Computed values

compound	system	theory	remark	result
pristine Cu(100)	reaction HfCp(NMe2)3 → Hf(C5H5)(NMe2)2* + NMe2* (HfCp(NMe2)3 = (cyclopentadienyl)tris(dimethylamido)hafnium), surface cell area 1.01 nm²	optB88-vdW//r²SCAN+rVV10	not checked against measurements	reaction energy (from the separated reactants to the adsorbed products, with the surface annealed) -1.51 eV
bare TiN(100) slab	reaction Mo(CO)6 → Mo(CO)5* + CO* at a full inhibitor layer of butylamine (bound by BuNH2 → C4H10N* + ½ H2; 5.6 per nm²), surface cell area 1.78 nm²	rev-vdW-DF2//r²SCAN+rVV10	not checked against measurements; from a constrained structure, not a true saddle	transition-state energy (relative to the separated reactants) 4.08 eV; shift of the transition-state energy by the inhibitor (inhibited less uninhibited surface, each at its best site) 4.65 eV
amorphous HfO₂ with 6.7×10¹⁴ OH/cm²	reaction O-[C4H12NSi]* + MoO2Cl2 → O-MoOCl2(O[C4H12NSi])* at a full inhibitor layer of bis(dimethylamino)dimethylsilane (bound by SiMe2(NMe2)2 + H* → SiC4H12N* + C2H7N; 1.7 per nm²), 1.19 nm² surface unit cell, gas-phase pressure of 10 Pa	transition-state theory on HSE06-D3(BJ)//r²SCAN+rVV10	not checked against measurements; an unconfirmed saddle; one patch of a glass that a learned potential made; with estimated vibrations	log10 of the rate constant of the reaction from the adsorbed state in s⁻¹ (400 °C) -6.0
pristine W(110)	MoCl5 adsorbed on a full inhibitor layer of benzoic acid (bound by PhCOOH → C7H5O2* + ½ H2; 2.0 per nm²), less one molecule per cell,, surface cell area 1.48 nm²	transition-state theory on rev-vdW-DF2//r²SCAN+rVV10	not checked against measurements; with estimated vibrations	Arrhenius activation energy of molecular desorption (400 °C) 6.18 eV; log10 of the rate constant of molecular desorption in s⁻¹ (250 °C) -40.9; log10 of the rate constant of molecular desorption in s⁻¹ (400 °C) -27.6; log10 of the rate constant of molecular desorption in s⁻¹ (550 °C) -19.2
pristine Mo(110)	reaction MoO2Cl2 → MoO2Cl2* (between the inhibitors) at a full inhibitor layer of hexanethiol (bound by HexSH → C6H13S* + ½ H2; 5.9 per nm²), less one molecule per cell,, surface cell area 1.54 nm²	r²SCAN+rVV10	not checked against measurements; the inhibitors move aside, over an unknown barrier; the reference layer relaxed to a lower form	reaction energy (from the separated reactants to the adsorbed products) -3.28 eV
pristine Ru(0001)	tetrakis(dimethylamido)hafnium adsorbed on a full inhibitor layer of pentanenitrile (bound by BuCN → C5H8N* + ½ H2; 2.5 per nm²), 1.57 nm² surface unit cell, gas-phase pressure of 10 Pa	transition-state theory on rev-vdW-DF2//r²SCAN+rVV10	not checked against measurements; with estimated vibrations	log10 of the equilibrium fractional coverage by the intact molecule, ignoring reactions (250 °C) -9.5
amorphous Si3N4 with 4.3 NH2 and 4.3 NH per nm²	reaction N-H* + Ru(tmm)(CO)3 → N-Ru(CO)3(tmm·H)* (Ru(tmm)(CO)3 = tricarbonyl(trimethylenemethane)ruthenium) at a full inhibitor layer of 1,2-ethanedithiol (bound by ethanedithiol + NH2* → C2H5S2* + NH3; 3.4 per nm²), 1.16 nm² cell	HSE06-D3(BJ)//r²SCAN+rVV10	not checked against measurements; from a constrained structure, not a true saddle; its edge-sharing tetrahedra may be unusually reactive; one patch of a glass that a learned potential made; the reference layer relaxed to a lower form; the slab has a lower form; the true top may be higher	transition-state energy (relative to the separated reactants) 1.94 eV; shift of the transition-state energy by the inhibitor (inhibited less uninhibited surface, each at its best site) 1.59 eV
amorphous Ta2O5 with 4.7 OH per nm²	reaction [C2H3O2]* + MoCl5 → Cl* + [C2H3O2]MoCl4* at a full inhibitor layer of acetic acid (bound by AcOH + OH* → C2H3O2* + H2O; 3.9 per nm²), 1.27 nm² cell, gas at 10 Pa	transition-state theory on rev-vdW-DF2//r²SCAN+rVV10	not checked against measurements; from a constrained structure, not a true saddle; in the adsorbed product the ligand only bridges to the surface; one patch of a glass that a learned potential made; other bonds change too; the product can fall back, so it assumes a further step that takes 1 s; the slab has a lower form; with estimated vibrations	log10 of the net rate per site in s⁻¹, ignoring competing reactions (250 °C) -1.7
bare tetragonal W2N(001), of the β-Mo2N type	tricarbonyl(trimethylenemethane)ruthenium adsorbed, 1.46 nm² cell	optB88-vdW//r²SCAN+rVV10	not checked against measurements; its electronic state is in doubt; the adsorbed molecule has a nearly broken bond; the slab has a lower form	molecular adsorption energy (negative if bound) -4.17 eV
α-cristobalite SiO2(101) with 4.9 Si-H per nm²	reaction Mo(CO)6 → Mo(CO)5* + CO, 1.63 nm² cell	optB88-vdW//r²SCAN+rVV10	r2SCAN+rVV10 missed its lab check on barriers; a lower path may exist; the saddle may be that of another motion	activation barrier (from the adsorbed state) 1.54 eV; transition-state energy (relative to the separated reactants) 1.02 eV
amorphous Al2O3 with 7.2 OH per nm²	reaction [C6H6N]* + ZnEt2 → Et* + [C6H6N]ZnEt (ZnEt2 = diethylzinc) at a full inhibitor layer of aniline (bound by aniline + OH* → C6H6N* + H2O; 4.5 per nm²), 1.11 nm² cell	r²SCAN+rVV10	not checked against measurements; one patch of a glass that a learned potential made; the slab has a lower form	reaction energy (from the separated reactants to the adsorbed products) 1.86 eV; reaction energy (from the separated reactants to the separated products) 0.68 eV
wz-CoO(0001) with 5.7 bridging OH nm⁻², as a model of the native oxide on cobalt	reaction [C2H5O]* + Ru(tmm)(CO)3 → [C2H5O]Ru(tmm)(CO)2* + CO (Ru(tmm)(CO)3 = tricarbonyl(trimethylenemethane)ruthenium) at a full inhibitor layer of ethanol (bound by EtOH + OH* → C2H5O* + H2O; 5.7 per nm²), 1.40 nm² surface unit cell, gas-phase pressure of 10 Pa	transition-state theory on rev-vdW-DF2//r²SCAN+rVV10	not checked against measurements; from a constrained structure, not a true saddle; the final products' energy is unknown; this method nearly closes the oxide's gap; with estimated vibrations	log10 of the net rate per site in s⁻¹, ignoring competing reactions (150 °C) -52.1; log10 of the net rate per site in s⁻¹, ignoring competing reactions (250 °C) -42.3; log10 of the net rate per site in s⁻¹, ignoring competing reactions (350 °C) -35.6